{"compound": "amorphous 1:1:4 indium-gallium-zinc oxide", "system": "O atom (bonded to 1 In and 3 Zn; 3.79 Å from the defect) at an O vacancy holding one H (charge -1; as H on metal; the missing O was bonded to 4 Zn; nearest metals Zn at 1.1 Å, Zn at 1.6 Å, Zn at 2.2 Å, Zn at 3.2 Å and Zn at 3.3 Å)", "method": "HSE06 on r2SCAN geometries", "remark": "such values missed their lab check; a learned potential made the glass; metals trap two of the electrons, and in HSE06 such forms are almost never as stable as charge +1; includes a lasting rearrangement of the glass", "C_Q (e²qQ/h) of ¹⁷O [MHz]": -1.39}